Simulation summary

1. Ge(100)-(2×1) with the dangling bond of each dimer atom saturated by H, band of the antisymmetric C-H stretch of CH3 bonded to N (the lower in wavenumber of 2 such; 9 modes per cell) at the reacting site after the step Ge-H* + Hf(NMe2)4 → Ge-Hf(NMe2)3* + HNMe2, lateral cell size 1.3 nm²: PBEsol (remark: not checked against measurements; the product may have lower forms) surface-normal component of the infrared intensity per cell 94 km/mol
2. MoPt2-type VNi₂, (101) surface orientation, [010] transport direction, no grain boundaries, purely diffuse surface scattering: r2SCAN + a Boltzmann size-effect model (remark: not checked against measurements; its bulk resistivity comes from a calculation that missed its lab check) ρ_film (5 nm, 295 K) 21.8 μΩ cm, ρ_film (10 nm, 295 K) 17.7 μΩ cm, ρ_film (20 nm, 295 K) 15.6 μΩ cm
3. 7 at.% F-doped silica glass (SiOF) modeled as Si₃₆F₈O₆₈, reaction Si-F + NH3 → Si-NH2 + HF of one molecule with one Si-F bond, at one 1.58 Å bond picked as typical, with the attacked Si bonded to F at 1.58, O at 1.60, O at 1.61 and O at 1.61 Å, and the leaving F to 1 Si, at the transition state: r2SCAN+rVV10 (remark: the glass is a bond-switching model) Bader effective charge of the Si being attacked 3.23 e, net Bader charge on the departing F -0.80 e, net atomic charge of the molecule's N from Bader analysis -1.53 e, partial charge (Bader) on the transferred H 0.60 e
4. amorphous oxide with a metal composition of In:Ga:Zn = 3:1:1, O atom (bonded to 4 In; 3.39 Å from the defect) at interstitial H (charge +1; as a hydroxyl; nearest metals Zn at 2.4 Å, In at 2.6 Å, Ga at 2.7 Å, In at 3.1 Å and In at 3.1 Å): r2SCAN (remark: not checked against measurements; a learned potential made the glass; without the cell's charged background, about 0.2 eV higher per unit of positive charge; with the core hole its sign may differ) initial-state O 1s core-level binding energy shift relative to the O average in the defect-free film 0.10 eV, ΔEB(O 1s, initial state) with respect to the same site in the defect-free cell 0.02 eV
5. the gas-phase reaction Hf(CH3O)3Cp + SiH(OSiH3)3 → Hf(Si(OSiH3)3)(CH3O)2Cp + CH3OH, second reactant: a molecular model of a hydride; surface modeled: silica: ωB97X-D3(BJ) molar activation entropy from infinitely separated reactants along the singlet reaction path at 1 bar and 298 K -224.8 J/(mol K), zero-point energy of the singlet transition state relative to the separated reactants 0.8 kJ mol⁻¹
6. the gas-phase dissociation RuMeCl3 → RuMeCl2 + Cl: PBE0-D3(BJ)//ωB97X-D3(BJ) (remark: not checked against measurements; a ground state's spin is unsure) bond strength (BDE, 0 K) 2.52 eV
7. bare TiN(100), tricarbonyl(trimethylenemethane)ruthenium adsorbed on a full inhibitor layer of 3-hexyne (bound by hexyne → C6H9* + ½ H2; 2.8 per nm²), 1.78 nm² cell, gas at 10 Pa: transition-state theory on optB88-vdW//r2SCAN+rVV10 (remark: not checked against measurements; its electronic state is in doubt; with estimated vibrations) log10(θ) at adsorption-desorption equilibrium for the intact molecule, 250 °C, reactions ignored -8.7
8. Rh growth on Rh(111) by thermal ALD with alternating pulses of Rh(Cp)(COD) and O₃, doses: 10 Pa for 2 s then 100 Pa for 10 s, with 5 s purges, cod: 1,5-cyclooctadiene: a mean-field microkinetic model on r2SCAN+rVV10//rev-vdW-DF2 (worse than guessing on published processes) (remark: this model missed its lab check; the model has no sink for the precursor's carbon, so any that stays limits growth; the slab's lower magnetic state isn't used; self-limited growth) net Rh gain per ALD cycle at a substrate temperature of 300 °C 1.7 atoms/nm², net Rh gain per ALD cycle at a substrate temperature of 400 °C 1.6 atoms/nm²